At the r2SCAN level, Co₂Ni₃Pd₃ (space group P2/m) (uniaxial strain ε = +1% along [010]) shows an electronic DOS in a window of about ±0.2 eV centered on the Fermi energy of 0.980 states/eV per atom, a spin polarization around the Fermi energy of -73.05 % and a maximum spin magnetic moment on a single atom of 2.044 Bohr magnetons.
According to PBEsol, K₂TiWN₄ (space group I-4) has a compression modulus of 59 GPa.
According to HLE17, PdCo2PtSn2 (space group P3m1) has an electronic DOS in a window of about ±0.2 eV centered on the Fermi energy of 0.498 states/eV per atom, a spin polarization around the Fermi energy of -41.20 % and a maximum spin magnetic moment on a single atom of 1.718 Bohr magnetons.
According to PET-OMAD-S (machine-learned potential), ZnScAlTe4 (space group I-4) has a second-order elastic constant C44 of 13.75 GPa, a νH of 0.349, a speed of sound (longitudinal, polycrystalline) of 2.755 km s⁻¹, a transverse acoustic velocity vT in polycrystalline form of 1.325 km s⁻¹ and a Debye temperature from elastic wave velocities of 139.7 K.
According to mTASK, beta-quartz silicon dioxide (remark: doubtful) has a hole effective mass (harmonic mean over directions) of 2.753 m_0.
According to PBEsol, Sr2Ni2SnSi3 (space group Cm) (-1.5% uniaxial strain along [100]) has a volume per atom of 19.1 Å³ per atom.
At the PBEsol+DMFT level, CoAl₃ (space group P6₃/mmc) shows a largest paramagnetic-state d-shell local moment at long times of 0.057 Bohr magnetons, a largest instantaneous d-electron local moment of 1.310 Bohr magnetons and a ratio of the quasiparticle effective mass to the band mass of 1.115.
At the PET-OMat-S (machine-learned potential) level, Ta₁₁Cr (space group Cmmm) shows a volume per atom of 17.8 Å³ per atom.
According to LDA, Cr₂Rh₅Pt (space group I4/mmm) has a magnetization M of 0.34 μ_B/atom.
According to HSE06, Ag6Si2O7 (space group P2/c) (+3% uniaxial strain along [010]) has a calculated electronic band gap of 1.41 eV.
According to r2SCAN, ordered Sr₀.₅Ca₀.₅MgCu₂ (space group P4/mmm) (uniaxial strain ε = -1% along [100]) has a unit-cell edge length c of 26.59 Å, a crystal density of 4.539 g/cc, a ⟨dNN⟩ of 2.732 Å, a shortest Cu nearest-neighbour distance of 2.473 Å, a maximum distance from Cu to its first-shell neighbors of 2.751 Å and a mean ε_trans of 0.374 %.
According to r2SCAN, Zn₅HgSe₃Te₃ (space group P3m1) (pressure: 1 GPa) has a relative change in volume ΔV/V0 of -1.820 %.
At the BEEF-vdW level, MgV3Fe8 (space group R3m) (on the lattice of MgTa3Fe8) (remark: doubtful) shows an electronic DOS in a window of about ±0.4 eV centered on the Fermi energy of 1.052 states/eV per atom, a spin polarization around the Fermi energy of -24.56 % and a maximum spin magnetic moment on a single atom of 2.164 Bohr magnetons.
According to SevenNet-0+D3(BJ) (machine-learned potential), HfSn₂SiO₈ (space group Immm) has an enthalpy of formation of -2.41 eV/atom.
According to r2SCAN, Al₄GaNP₄ (space group Imm2) (uniaxial strain ε = -1% along [001]) has a conduction-band effective mass of 0.24 m_0.
According to SG4, MgY2SnO6 (space group P-6m2) (on the lattice of MgSc2SnO6) has a calculated direct band gap of 0.963 eV.
According to r2SCAN, ordered Pt₂AgIn₀.₅Ga₀.₅ (space group P4/mmm) ((001) biaxial strain, ε = -1%) has a unit-cell parameter a of 2.915 Å, a unit-cell edge length c of 30.20 Å, a crystal density of 15.28 g/cc, a ⟨dNN⟩ of 2.749 Å, a shortest Ag nearest-neighbour distance of 2.876 Å and a maximum distance from Ag to its first-shell neighbors of 2.915 Å.
According to r2SCAN, In₃Ga₃PSb₅ (space group Pmm2) has an electronic DOS in a window of about ±0.4 eV centered on the Fermi energy of 0.389 states/eV per atom.
At the HSE06 level, CoNi₄Cu₃ (space group P2/m) ((001) biaxial strain, ε = -1%) (remark: doubtful) shows a strain energy of 2.151 meV/atom and an average of the two in-plane principal stresses (tension taken as positive) of -2.995 GPa.
According to r²SCAN-L, stannite-type Cu₂HgSnS₄ ((001) biaxial strain, ε = -3%) has a strain energy of 7.991 meV/atom and an average of the two in-plane principal stresses (tension taken as positive) of -2.101 GPa.
According to r2SCAN, ordered MnCo₂Si₀.₅Ge₀.₅ (space group P4/mmm) ((001) biaxial strain, ε = +2%) has an electronic DOS in a window of about ±0.2 eV centered on the Fermi energy of 0.305 states/eV per atom, a spin polarization around the Fermi energy of 85.95 %, a maximum spin magnetic moment on a single atom of 3.308 Bohr magnetons, a strain energy of 8.179 meV/atom and an average of the two in-plane principal stresses (tension taken as positive) of 6.149 GPa.
According to LDA+U, C₁₄H₈Fe₂N₆O₄S₄ (space group P-1) (pressure: 4 GPa) has a maximum spin magnetic moment on a single atom of 3.016 Bohr magnetons.
According to SevenNet-0 (machine-learned potential), HfMgTi₂Bi₂ (space group I4mm) has a volume per atom of 23.3 Å³ per atom.
At the N12 level, ordered K₀.₂₅Rb₀.₇₅LiTe (space group I4mm) ((001) biaxial strain, ε = -1%) shows a conduction-band effective mass of 0.23 m_0.